Simulation summary

ordered WS1.5Se0.5 (space group #8) | HSE06@PBE | calculated minimum direct band gap 1.972 eV
(100)-oriented Mn1 W4 surface (space group #87), 6.9 Å film | r2SCAN+rVV10 (remark: doubtful: it includes the strain energy of another functional's geometry) | surface energy σ 3.79 J/m²